Computed values

[G0W0@ωB97X-D3(BJ)//ωB97X-D3(BJ)] gaseous GeCl2(thf), name: dichloro(tetrahydrofuran)germanium: electron binding energy of occupied level 1, numbered downward from the highest with degenerate levels taken together = 9.3 eV, electron binding energy of occupied level 2, numbered downward from the highest with degenerate levels taken together = 10.6 eV, electron binding energy of occupied level 3, numbered downward from the highest with degenerate levels taken together = 10.9 eV, electron binding energy of occupied level 4, numbered downward from the highest with degenerate levels taken together = 11.1 eV, electron binding energy of occupied level 5, numbered downward from the highest with degenerate levels taken together = 11.5 eV, electron binding energy of occupied level 6, numbered downward from the highest with degenerate levels taken together = 11.7 eV
[G0W0@ωB97X-D3(BJ)//ωB97X-D3(BJ)] gaseous NbF4(NHMe), name: tetrafluoro(methylamido)niobium (remark: not checked against measurements): electron binding energy of occupied level 1, numbered downward from the highest with degenerate levels taken together = 10.7 eV, electron binding energy of occupied level 2, numbered downward from the highest with degenerate levels taken together = 13.5 eV, electron binding energy of occupied level 3, numbered downward from the highest with degenerate levels taken together = 14.5 eV, electron binding energy of occupied level 4, numbered downward from the highest with degenerate levels taken together = 14.6 eV, electron binding energy of occupied level 5, numbered downward from the highest with degenerate levels taken together = 14.9 eV, electron binding energy of occupied level 6, numbered downward from the highest with degenerate levels taken together = 15.2 eV
[G0W0@ωB97X-D3(BJ)//ωB97X-D3(BJ)] gaseous Ir(MeCp)(CO)2, name: dicarbonyl(methylcyclopentadienyl)iridium (remark: not checked against measurements): electron binding energy of occupied level 1, numbered downward from the highest with degenerate levels taken together = 7.5 eV, electron binding energy of occupied level 2, numbered downward from the highest with degenerate levels taken together = 8.3 eV, electron binding energy of occupied level 3, numbered downward from the highest with degenerate levels taken together = 9.3 eV, electron binding energy of occupied level 4, numbered downward from the highest with degenerate levels taken together = 9.8 eV, electron binding energy of occupied level 5, numbered downward from the highest with degenerate levels taken together = 10.1 eV, electron binding energy of occupied level 6, numbered downward from the highest with degenerate levels taken together = 10.8 eV
[G0W0@ωB97X-D3(BJ)//ωB97X-D3(BJ)] gaseous Hf(MeCp)2(OMe), name: methoxobis(methylcyclopentadienyl)hafnium (remark: not checked against measurements): electron binding energy of occupied level 1, numbered downward from the highest with degenerate levels taken together = 5.2 eV, electron binding energy of occupied level 2, numbered downward from the highest with degenerate levels taken together = 8.0 eV, electron binding energy of occupied level 3, numbered downward from the highest with degenerate levels taken together = 8.6 eV, electron binding energy of occupied level 4, numbered downward from the highest with degenerate levels taken together = 8.9 eV, electron binding energy of occupied level 5, numbered downward from the highest with degenerate levels taken together = 9.0 eV, electron binding energy of occupied level 6, numbered downward from the highest with degenerate levels taken together = 9.9 eV